Calculated properties

Within HSE06, a film with its surfaces parallel to the (11-20) planes of AuCaAs (about 11 Å thick (on the ordered crystal's own axes), with Sb for the outermost As) is found to have a density of electronic states g(E) within roughly 0.2 eV on either side of the Fermi level of 0.245 states/eV per atom.

Within vdW-DF3-opt2, orthorhombic SnTi3 is found to have a density of electronic states g(E) within roughly 0.2 eV on either side of the Fermi level of 0.974 states/eV per atom.

the (11-20) AlSr surface (R-3m, #166) (8.9 Å film) was studied in HSE03, where its density of electronic states g(E) within roughly 0.2 eV on either side of the Fermi level equals 0.872 states/eV per atom.

the (101) Y2SiS surface (I4_1/amd, #141) (10.1 Å film) was studied in r2SCAN+SOC, where its density of electronic states g(E) within roughly 0.2 eV on either side of the Fermi level equals 0.228 states/eV per atom.

The (11-20) surface of AuBi2Sb (R-3m) (10.7 Å film) was studied in LDA (remark: doubtful), where its density of electronic states g(E) within roughly 0.2 eV on either side of the Fermi level equals 0.437 states/eV per atom.

Within HSE06, the (100) TiSbTe surface (Immm, #71) (11.1 Å film) is found to have a density of electronic states g(E) within roughly 0.2 eV on either side of the Fermi level of 0.368 states/eV per atom.

Within r2SCAN+D3(BJ)-ATM+SOC, the (010) Al5CuPtSr surface (Imm2, #44) (14.6 Å film) is found to have a density of electronic states g(E) within roughly 0.2 eV on either side of the Fermi level of 0.294 states/eV per atom.

Ti3MoGa2 (Cmmm) was studied in TM, where its density of electronic states g(E) within roughly 0.2 eV on either side of the Fermi level equals 0.397 states/eV per atom.